Computed values

We ran DFT-PBE on ThBeB [P-6m2] and found that its volume is 15.3 Å³ per atom. We ran DFT-PBE on Rh₂AlSi [Fm-3m] and found that its volume is 13.3 Å³ per atom. We ran DFT-r2SCAN on Rb₂TiNF₃ [Imm2] and found that its volume is 17.3 Å³ per atom. When Li₂NiMnO₄ [C2/m] is calculated with r²SCAN+U, the volume is 8.6 Å³ per atom.